We ran HSE06+D3(BJ) on Ag2S3 (R-3m) and found that its ΔHf is 0.2 eV atom⁻¹.
When C3I3N3 (R-3c) (at 1.5 GPa) is calculated with TASK, the calculated direct gap Eg,dir is 3.228 eV.
When CdPb4Se3Te2 (Cm) is calculated with BEEF-vdW, the calculated VBM–CBM gap is 0.7 eV.
When GaAlAsSb (Pmc21) is calculated with SG4, the average volume per atom is 26 A^3/atom.
We ran mTASK on SrMg5P4 (P-3m1) ([11-20]–[0001] shear strain: +0.75%) and found that its calculated VBM–CBM gap is 2.5 eV.
We ran DFT (r2SCAN) on Ca2AlGaSn2H2 (P3m1) and found that its ΔHf is -0.5 eV atom⁻¹.
When CuAsSeTe (R-3m) is calculated with r2SCAN+D3(BJ), the average volume per atom is 23 A^3/atom.
We ran SOGGA on Ca3Hg2As4 (C2/m) and found that its ΔHf is -0.7 eV atom⁻¹.
We ran DFT (r2SCAN) on Nb3ZnIn2 (P4/mmm) (at 6 GPa) and found that its lattice parameter a is 2.892 Å, its unit-cell edge length c is 12.58 Å, its ρ_calc is 9.055 g/cc, its avg. NN distance rNN is 2.823 Å, its shortest Zn–neighbor distance in the first coordination shell is 2.754 Å and its longest Zn bond length in the first coordination shell is 2.892 Å.
When Fe5RhNi2 (I4/mmm) (with the lattice vectors of Fe5RhPt2) is calculated with PBEsol+DMFT, the largest long-lived d-shell local moment in the paramagnetic state is 2.379 Bohr magnetons and the maximum short-time (τ = 0) d-shell moment is 2.676 Bohr magnetons.
When Mn4FePtNi4 (P4mm) is calculated with PBEsol+SOC, the electronic DOS in a window of about ±0.2 eV centered on the Fermi energy is 0.788 states/eV per atom, the maximum site-projected spin moment is 3.506 Bohr magnetons and the largest orbital moment magnitude on any atom is 0.080 Bohr magnetons.
When Ba3Ga3Si2SbO14 (P321) is calculated with r2SCAN0, the calculated direct gap Eg,dir is 6.554 eV and the median photon energy of the optical transitions is 13.79 eV.
We ran DFT (r2SCAN) on Ta2Nb9 (C2/m) (uniaxially strained by +4.5% along [001], zero transverse strain) and found that its avg. NN distance rNN is 2.858 Å, its shortest Nb–neighbor distance in the first coordination shell is 2.854 Å and its longest Nb bond length in the first coordination shell is 3.000 Å.
We ran SCAN on TaPt2Al3 (P4/mmm) and found that its electronic DOS in a window of about ±0.2 eV centered on the Fermi energy is 0.386 states/eV per atom.
We ran mTASK on Mg6GeO8 (Fm-3m) (+1.6% equibiaxial strain in (001)) and found that its me* is 0.43 m_0.
When MgZrO3 (P4mm) is calculated with DFT (r2SCAN), the ρ_calc is 3.842 g/cc, the avg. NN distance rNN is 2.010 Å, the lattice parameter a is 3.929 Å, the unit-cell edge length c is 4.577 Å and the average Zr-site bond length (5 nearest neighbors) is 2.034 Å.
When tetragonal SrSnO3 (I4/mcm) (-1.5% biaxial strain in the (001) plane) is calculated with N12, the strain energy is 5.755 meV atom⁻¹ and the ⟨σ∥⟩ (tension positive) is -4.435 GPa.
We ran GAM on MnFe4Co4Ni (P4mm) (+3% [110] uniaxial strain) and found that its magnetization M is 2.1 μ_B/atom.
When Sn2GeSi5 (Imm2) is calculated with DFT (r2SCAN), the lattice parameter a is 8.146 Å, the cell parameter along the b axis is 8.147 Å, the unit-cell edge length c is 11.52 Å, the ρ_calc is 3.913 g/cc and the avg. NN distance rNN is 2.441 Å.
We ran PBEsol+SOC on LaAu5 (P6/mmm) and found that its calculated VBM–CBM gap is 0.0 eV.
We ran SevenNet-0 (machine-learned potential) on Hg2Be3Se3Te2 (Cm) (+2% [010] uniaxial strain) and found that its strain energy is 1.392 meV atom⁻¹ and its applied uniaxial stress (σ > 0 for tension) is 0.916 GPa.
We ran DFT (PBEsol) on Zr4ZnCdS (P-1) and found that its electronic DOS in a window of about ±0.4 eV centered on the Fermi energy is 0.897 states/eV per atom.
We ran PET-OMat-S (machine-learned potential) on Co8NiPt (P3m1) and found that its lowest ω_opt(Γ) (< 0 if imaginary) is 41.38 1/cm.
When C28H24N2O4S4 (P-1) (at 2 GPa) is calculated with r2SCAN+D4, the calculated direct gap Eg,dir is 1.276 eV.